Calculated properties

1. CaMgBiI [R-3m]: r2SCAN+rVV10 quadrupole coupling size (Mg) 0.245 MHz, highest NQR line (Mg) 0.074 MHz, field gradient Vzz (Bi) 6.75 ×10²¹ V/m², field gradient's asymmetry (Bi) 0.00, quadrupole coupling size (Bi) 68.9 MHz, highest NQR line (Bi) 11.5 MHz
2. TiSiTe [P4/nmm]: r2SCAN+rVV10 interband ε2 (0.5 eV) 22, interband ε2 (0.75 eV) 9.3, interband ε2 (1 eV) 12, interband ε2 (1.25 eV) 13, interband ε2 (1.5 eV) 14, interband ε2 (2 eV) 16
3. Nb4ZnGe [P4/mcc]: r²SCAN mean Bader charge (Nb) 0.58 e, mean Bader charge (Zn) -1.06 e, mean Bader charge (Ge) -1.25 e
4. BiMnSe2Br [Pnma]: r2SCAN+rVV10 elastic constant (C44) 31.3 GPa, elastic constant (C55) 23.9 GPa, elastic constant (C66) 20.9 GPa
5. PbCu2MnCl8 [P-1]: HSE calculated band gap 0.2 eV
6. KBiP2S7 [P21/c]: r2SCAN+rVV10 energy above hull 0.0 meV/atom, cohesive energy 3.52 eV/atom, density 3.34 g/cm³, formation energy with spin-orbit coupling -0.565 eV/atom
7. Cr₆NiRh₅ [Immm]: r²SCAN nearest neighbours (Cr–Rh) 2.59 Å, nearest neighbours (Cr–Ni) 2.62 Å
8. Cu2HgMnSe4 [I-42m]: r²SCAN magnetisation 0.19 T, spin polarisation at Fermi level 100 %
9. Ce₃ThO₈ [Pm3̄m]: r²SCAN volume 14 Å³ per atom
10. MoMnRh6 [P4/mmm]: r²SCAN field gradient Vzz (Mo) -2.19 ×10²¹ V/m², field gradient's asymmetry (Mo) 0.00, quadrupole coupling size (Mo) 1.16 MHz, highest NQR line (Mo) 0.349 MHz, field gradient Vzz (Mn) -0.19 ×10²¹ V/m², field gradient's asymmetry (Mn) 0.00
11. CsK₂As [Fm3̄m]: r2SCAN+rVV10 mean electron effective mass 0.20 electron masses
12. Ba3ScZn4 [P4/mmm]: r²SCAN plasma frequency 3.80 eV, rms Fermi velocity 5.05 ×10⁵ m/s, resistivity times mean free path 17.7 ×10⁻¹⁶ Ω m², lowest plasma frequency 2.23 eV, highest plasma frequency 4.38 eV, resistivity times mean free path along best axis 13.6 ×10⁻¹⁶ Ω m²